{"compound": "freestanding GeO2 thin film with (110) surfaces and 4 cation layers derived from the orthorhombic α-PbO2-type structure (Pbcn)", "system": "indexed with a = 4.3 Å, b = 5.3 Å, c = 4.8 Å, coverage of 2 H2O per 33 Å² on each surface", "method": "one-shot HSE06 on r2SCAN+rVV10 orbitals and geometries", "remark": "not checked against measurements", "energy above the bulk rutile polymorph (P42/mnm) plus free H2O at 0 K [meV per cation]": 20.2, "total energy of the uncleaved crystal relative to that of bulk rutile (space group P42/mnm) [meV per cation]": 115}
{"compound": "isolated Pt adatom at the A-type step (square microfacet) of Au(111)", "method": "PBEsol", "E(step foot) − E(terrace) [eV]": -1.172}
{"compound": "pristine iridium (111) substrate", "system": "surface Ir atom (bonded to 9 Ir, and to N of the adsorbate; 0.1 Å above the adsorbate-free surface's top heavy atom; one of 2 alike) beside the adsorbed product of the step NH2* → NH* + H* (earlier: NH2 is adsorbed alone), adsorbate coverage of 0.98 per nm²", "method": "PBEsol ΔSCF on r2SCAN+rVV10 geometries", "remark": "the product may have lower forms", "BE(Ir 4f7/2) relative to the Fermi edge with single-line experimental calibration [eV]": 60.63, "ΔBE(Ir 4f7/2) vs. the substrate peak [eV]": -0.18}
{"compound": "paired Si_Hf and V_O at the 180° DW on (100) in o-HfO2 (Pca2_1)", "system": "tetragonal distortion reversed and polar layers not offset, charge 0, defect at fractional (0, 0, 0) and (0.25, -0.25, 0.25) of the non-polar parent cell, 3-coordinate O site, areal density one defect per 51 Å² of wall", "method": "PBEsol on r2SCAN+rVV10 geometries", "remark": "not checked against measurements; the defect partly reverses its neighbours", "magnitude of the defect energy difference between the two domains [eV]": 0.023}
{"compound": "bulk diffusion of Ti in Ru", "method": "rev-vdW-DF2", "remark": "the same calculation in r2SCAN missed its lab check", "Ea (diffusion, incl. any defect formation) [eV]": 5.04}
{"compound": "amorphous In-Ga-Zn-O (In:Ga:Zn = 2:1:3)", "system": "In atom (bonded to 5 O; to 6 O without the defect; 2.42 Å from the defect) at an O vacancy (charge 0; the missing O was bonded to 3 In and 1 Zn; nearest metals In at 1.9 Å, Zn at 2.3 Å, In at 2.4 Å, In at 2.5 Å and Zn at 2.8 Å)", "method": "HSE06 on r2SCAN geometries", "remark": "such values missed their lab check, which had only other elements; a learned potential made the glass; it may ionize in a larger cell", "C_Q (e²qQ/h) of ¹¹⁵In [MHz]": 179}
{"compound": "B-O bond cleavage in B(OH)F-OSi(OH)3 (a borosilicate glass cluster model) by H3PO4 with H3O⁺ in aqueous solution", "system": "3 more waters included explicitly, 1 mol dm⁻³ etchant with its components already associated, proceeds associatively", "method": "LC-ωPBE-D3(BJ)/SMD//B3LYP-D4", "remark": "this method missed its lab check", "Gibbs free energy of the reactant complex relative to the separated reactants at 25 °C [kJ/mol]": 23.3, "ΔG_TS1 relative to the sum of the isolated reactants (B–O bond making, T = 25 °C) [kJ/mol]": 43.1, "free energy ΔG of the reaction intermediate referenced to infinitely separated reactants (adduct, 25 °C) [kJ/mol]": 17.0, "ΔG(separated reactants → TS2) for B–O bond cleavage with transfer of hydrogen at 25 °C [kJ/mol]": 54.7, "ΔG of the product complex vs. separated reactants (25 °C) [kJ/mol]": 32.3}
{"compound": "monoclinic HfO2", "space_group": "P21/c", "system": "Li-Y pair (Li_i–Y_Hf), charge -1, spin 1/2, about C1 symmetry, nucleus: Hf with 7 O at 2.08 to 2.26 Å, 3.21 Å from the atom with the most spin", "method": "HSE06", "remark": "hardly checked against measurements for such a metal; this charge is never the stable one; the orbital term is left out, and may be large; the isotropic part lacks core polarization", "¹⁷⁷Hf Fermi contact hyperfine interaction [MHz]": -15.8, "¹⁷⁷Hf anisotropic hyperfine parameter b (A∥ = a + 2b) [MHz]": 5.67}
{"compound": "amorphous indium-gallium oxide (1:2 In:Ga)", "system": "O atom (neighbours Ga at 1.90 Å (which has 5 O), Ga at 1.91 Å (5 O), In at 2.15 Å (5 O)), pristine, quenched model 5", "method": "HSE06 ΔSCF on r2SCAN geometries", "remark": "not checked against measurements; a learned potential made the glass", "O 1s binding energy relative to the average for oxygen in the defect-free film [eV]": -0.68}
{"compound": "alpha-Al2O3", "system": "Y-Mg pair (Y_Al–Mg_Al), charge +2, spin 3/2, about C1 symmetry, nucleus: Al with 6 O at 1.83 to 2.00 Å, 1.89 Å from the atom with the most spin", "method": "HSE06", "remark": "the isotropic part lacks core polarization", "²⁷Al Fermi contact coupling A_iso [MHz]": -8.66, "²⁷Al anisotropic hyperfine constant b (A∥ = a + 2b) [MHz]": 0.36}
{"compound": "substitutional Hf at the Ti site 4.6 Å below the Si/Ti-terminated C54-TiSi2(131) surface", "system": "lattice parameters a < b < c", "method": "r2SCAN+rVV10 on rescaled rev-vdW-DF2 geometries", "remark": "the same calculation in rev-vdW-DF2 missed its lab check on pure metals", "ΔE_sub (Hf from Hf(s), Ti to Ti(s)) [eV]": 0.35}
{"compound": "AlN (10-10) bearing one OH on every topmost Al atom and one H on every topmost N atom", "system": "recoil ejection of Al from the surface, 0.93 nm² slab at 0 K, Al launched at 24.74 eV along the outward normal from 3.09 Å below the top atom, 4 bonds to substrate N, single run", "method": "r2SCAN molecular dynamics", "elevation of Al relative to its starting height at an elapsed time of 97.39 fs [Å]": 6.54, "elevation of Al relative to its starting height at an elapsed time of 113.34 fs [Å]": 7.01}